DFT results

- TlBiSe2 (space group R-3m): DFT-PBE volume 33.0 Å³ per atom
- Sc5CAs3 (space group P63/mcm): DFT-r2SCAN volume 17.7 Å³ per atom